According to PBEsol, MoNbZr2C3 (R3m) has a lowest zone-centre optic mode frequency (negative when imaginary) of 80.09 1/cm, an e-ph resistivity at room temperature (I ∥ ab) of 39.98 uOhm cm, a c-axis electron-phonon resistivity at room temperature of 158.0 uOhm cm, an electron-phonon interaction constant lambda of 0.531 and a mean free path l_e of conduction electrons at room temperature of 3.500 nm.